DFT results

## initially bare amorphous HfO2, with O replaced by 2 Cl at 5.0 per nm², recoil ejection of HfCl3 from the surface, kick along the outward normal to the group HfCl3 as a whole, which has 1 Hf-O and 2 Hf-Cl bonds to the surface and whose Hf lies 1.94 Å below the highest atom, 1.19 nm² cell at 0 K, one trajectory after a recoil of 2.429 eV, the departing fragment being the kicked atoms with any ligands that hung on them, less any that have broken away
r²SCAN molecular dynamics results
remark: may be off, as the trajectory didn't conserve energy well; a learned potential made the glass
E⊥ of the departing fragment at 41.04 fs: 1.85 eV
E⊥ of the departing fragment at 92.04 fs: 1.24 eV
E⊥ of the departing fragment at 152.04 fs: 0.80 eV
E⊥ of the departing fragment at 239.04 fs: 0.36 eV
E⊥ of the departing fragment at 356.03 fs: 0.30 eV
E⊥ of the departing fragment at 500.03 fs: 0.09 eV

## Cl/Al(111) at a coverage of 3.6 atoms/nm², recoil ejection of Cl from the surface, kick along the outward normal to the Cl atom, which has 1 Cl-Al bond to the surface and is outermost, 0.83 nm² cell at 0 K, one trajectory after a recoil of 4.139 eV, the departing fragment being the kicked atoms with any ligands that hung on them, less any that have broken away
r²SCAN molecular dynamics results
E⊥ of the departing fragment at 12.92 fs: 3.26 eV
E⊥ of the departing fragment at 24.31 fs: 2.23 eV
E⊥ of the departing fragment at 41.51 fs: 1.03 eV
E⊥ of the departing fragment at 88.75 fs: 0.19 eV
E⊥ of the departing fragment at 120.57 fs: 0.28 eV